Simulation summary

When HF/Ir(100) is calculated with rev-vdW-DF2, the F-H bond length within the adsorbate is 0.95 Å.